First-principles data

Crystal, Space group, Case, Theory, Remark, Result
CaAuAs, P-6m2, "+2.4% uniaxial strain along [1-100], other dimensions held", PBEsol+D3(BJ), -, density of states N(E) averaged over approximately E_F ± 0.2 eV 0.318 states/eV per atom; Fermi-surface average of v_F 4.525 10⁵ m/s; strain energy per atom 6.464 meV atom⁻¹; tension-positive uniaxial stress 3.904 GPa
PbHgZnTe3, I4mm, at 3 GPa, PBEsol, -, density of states N(E) averaged over approximately E_F ± 0.2 eV 0.444 states/eV per atom
SnReSe4, P2/m, -, r2SCAN+rVV10, -, density of states N(E) averaged over approximately E_F ± 0.2 eV 0.428 states/eV per atom; spin polarisation near the Fermi level 17.29 %; maximum local spin moment 1.468 μB
CuZnO2, P3m1, -1% uniaxial strain along [1-100], r²SCAN, -, density of states N(E) averaged over approximately E_F ± 0.2 eV 0.658 states/eV per atom; Fermi-surface average of v_F 2.230 10⁵ m/s; strain energy per atom 0.317 meV atom⁻¹; tension-positive uniaxial stress -0.889 GPa
CoAgAl2, Fm-3m, at 5 GPa, LDA, -, density of states N(E) averaged over approximately E_F ± 0.2 eV 0.556 states/eV per atom; Fermi-surface average of v_F 5.368 10⁵ m/s
FePt4Zn3, I4/mmm, -, PBEsol, -, density of states N(E) averaged over approximately E_F ± 0.2 eV 0.511 states/eV per atom; spin polarisation near the Fermi level -56.71 %; maximum local spin moment 3.106 μB
B2In2Ru3, Cmmm, -, r2SCAN+SOC, -, density of states N(E) averaged over approximately E_F ± 0.2 eV 0.532 states/eV per atom
AuINi2O6, R3, -, vdW-DF2, -, density of states N(E) averaged over approximately E_F ± 0.2 eV 0.643 states/eV per atom; spin polarisation near the Fermi level -38.68 %
Ni3V2, Cmcm, -, AM05, -, density of states N(E) averaged over approximately E_F ± 0.2 eV 1.225 states/eV per atom; spin polarisation near the Fermi level -10.42 %; maximum local spin moment 0.421 μB
CuMg3O4, Cmmm, -, PBEsol, -, density of states N(E) averaged over approximately E_F ± 0.2 eV 0.257 states/eV per atom; spin polarisation near the Fermi level -98.86 %; maximum local spin moment 0.607 μB
NiY2Zn, P2_1/m, -, r²SCAN, -, density of states N(E) averaged over approximately E_F ± 0.2 eV 0.835 states/eV per atom
AgAl4Ba2Mg, C2/m, -0.8% axial strain in the [010] direction, TM, -, density of states N(E) averaged over approximately E_F ± 0.2 eV 0.683 states/eV per atom
MnPtCo3Ni3, Amm2, -, PBEsol, -, density of states N(E) averaged over approximately E_F ± 0.2 eV 1.234 states/eV per atom; spin polarisation near the Fermi level -32.03 %; maximum local spin moment 2.905 μB
GdAu6Si2, P4/mmm, -, rev-vdW-DF2+U, doubtful, density of states N(E) averaged over approximately E_F ± 0.2 eV 0.313 states/eV per atom
CrPSe4, C2/m, -, vdW-DF-C09, -, density of states N(E) averaged over approximately E_F ± 0.2 eV 0.452 states/eV per atom; spin polarisation near the Fermi level 43.01 %; maximum local spin moment 2.520 μB
AgAlMg2, P6_3/mmc, fixed Mg2CuAl cell, WC, -, density of states N(E) averaged over approximately E_F ± 0.2 eV 0.282 states/eV per atom